Computed values

Al₄Sb₃P (No. 215) was studied in LDA, where its energy of mixing from AlSb and AlP in the F-43m structure equals 47.07 meV/atom.